Simulation summary

Crystal	Space group	System	Theory	Remark	Result
ThHf2O6	P21/c	(21-1) surface	HSE06, as a correction to r2SCAN	-	electron affinity by HSE06 2.12 eV; ionisation energy by HSE06 7.87 eV
NaYTiNbO6F	P4122	(210) surface	HSE06, as a correction to r2SCAN	a learned potential puts a cut that couldn't be used 0.18 J/m² lower; the crystal distorts in a learned potential	electron affinity by HSE06 2.60 eV; ionisation energy by HSE06 at the most stable face 7.15 eV